With rev-vdW-DF2, we obtain for the band of the C-C stretch of CH bonded to two C (mixed with the bend of CH bonded to two C; the highest in wavenumber of 3 such; 2 modes per cell) at the reacting site after the step OH* + aniline → NHPh* + H2O on OH-covered monoclinic HfO2(-111) (2.3 terminal OH nm⁻², 2.3 bridging OH nm⁻²) (1.3 nm² cell) (remark: the product may have lower forms) an average bond length for the stretching mode of 1.401 Å.
Calculations on the band of the O-H stretch of OH bonded to Si (one mode per cell) at the reacting site before the step O-H* + SiMe3(NMe2) → O-SiMe3* + HNMe2 on dehydrated surface of amorphous SiO2 with strained, exposed silicon sites and free OH groups at 1.4 nm⁻² (1.5 nm² cell) with PBEsol (remark: one small patch, and a learned potential made the glass) yield an average bond length for the stretching mode of 0.970 Å.
With r2SCAN+rVV10, we obtain for the band of the antisymmetric C-H stretch of CH3 bonded to Si (the higher in wavenumber of 2 such; 3 modes per cell) at the reacting site after the step SiMe3(NMe2) → SiMe3* + NMe2* on bare α-Al2O3(0001) slab (1.4 nm² cell) (remark: the product may have lower forms) an average bond length for the stretching mode of 1.089 Å and a Cartesian interatomic force constant along the bond of 31.2 eV/Å².
With PBEsol, we obtain for the band of the antisymmetric Si-N stretch of NH bonded to two Si (one mode per cell) at the reacting site before the step N-H* + Hf(NEtMe)4 → N-Hf(NEtMe)3* + HNEtMe on NH2/NH-terminated β-Si3N4(0001) (6.0 NH2 nm⁻², 6.0 NH nm⁻²) (1.5 nm² cell) an average bond length for the stretching mode of 1.719 Å.
With rev-vdW-DF2, we obtain for the band of the antisymmetric C-H stretch of CH3 bonded to C (2 modes per cell) at the reacting site before the step Et* + H* → C2H6 (earlier: C2H6 dissociates at a bond to H) on bare Ru(0001) (1.0 nm² cell) an average bond length for the stretching mode of 1.102 Å.
With r2SCAN+rVV10, we obtain for the band of the Ge-H stretch of GeH bonded to three Ge (2 modes per cell) at the reacting site after the step GeH4(g) → GeH3* + H* (at two bonded surface atoms (bare Ge and bare Ge)) on otherwise H-terminated Ge(110) (1.4 nm² cell) (remark: the product may have lower forms) an average bond length for the stretching mode of 1.545 Å and a Cartesian interatomic force constant along the bond of 14.7 eV/Å².
Calculations on the band of the Ge-C stretch of CH3 bonded to Ge (mixed with the motion of the slab's own bonds; one mode per cell) at the reacting site after the step SiH3CH3(g) → SiH3* + CH3* (at the two atoms of one dimer (bare Ge and bare Ge)) on Si(001)-(2×1) surface terminated with hydrogen except at the reaction site (2.4 nm² cell) with PBEsol (remark: the product may have lower forms) yield an average bond length for the stretching mode of 1.966 Å.
With PBEsol, we obtain for the band of the O-H stretch of OH bonded to two Zr (one mode per cell) at the reacting site before the step O-H* + SiMe3(NMe2) → O-SiMe3* + HNMe2 on hydroxylated m-ZrO2(-111) (4.5 μ-OH per nm²) (1.3 nm² cell) an average bond length for the stretching mode of 0.975 Å.
With PBEsol, we obtain for the band of the N-H stretch of hydrogen-bonded NH3 bonded to Al (the lower in wavenumber of 2 such; 3 modes per cell) on AlN(0001) with a full mixed monolayer on the first-layer Al atoms (75% NH2, 25% NH3) (1.0 nm² cell) (remark: the slab has an unscreened polarization field) an average bond length for the stretching mode of 1.064 Å.
Calculations on the band of the S-C stretch of CH2 bonded to C and S (mixed with the skeletal bend at Mo bonded to 10 Mo and S; one mode per cell) at the reacting site after the step EtSH → SEt* + H* (EtSH dissociates at a bond to H) on Mo(110) with no preadsorbed species (1.1 nm² cell) with r2SCAN+rVV10 (remark: the product may have lower forms) yield an average bond length for the stretching mode of 1.849 Å, a Cartesian interatomic force constant along the bond of 7.3 eV/Å² and a portion of the band attributable to the stated motion of 50 %.
With PBEsol, we obtain for the band of the N-C stretch of C bonded to two C and N (mixed with the skeletal bend at C bonded to two C and N; C-C stretch of CH bonded to two C; one mode per cell) at the reacting site after the step aniline → NHPh* + H* (aniline dissociates at a bond to H) on Cu(111) with no preadsorbed species (0.9 nm² cell) (remark: the product may have lower forms) an average bond length for the stretching mode of 1.404 Å.